{"formula": "an extra Ru atom in hydrogenated amorphous silicon carbonitride (SiCN:H) with 21% H", "case": "charge 0, mean over cells' lowest sites", "xc": "r2SCAN+rVV10 on r2SCAN geometries", "remark": "not checked against measurements; the glass is a bond-switching model; charge or spin leaves the guest in some cells; an electronic state is unsure; the guest binds to a flaw of the glass in some cells; the glass settled further in some cells", "dissolution energy relative to bulk Ru [eV]": 0.10}